First-principles data

AbA-BcB-CbC-stacked 3-layer WSe2, stacking written from the bottom layer up, anion sites capitalized
functional: HSE06 on r2SCAN+rVV10 geometries
remark: not checked against measurements
layer 2 contribution to the CBM (layers counted from the bottom): 46 %
layer 3 contribution to the CBM (layers counted from the bottom): 27 %

amorphous 10:1:1 indium-gallium-zinc oxide, O atom (bonded to 4 In at 2.07 to 2.41 Å), quenched, defect-free, sample ID 3
functional: r2SCAN with semicore states
remark: such values missed their lab check; a learned potential made the glass
¹⁷O quadrupolar coupling constant C_Q: 3.70 MHz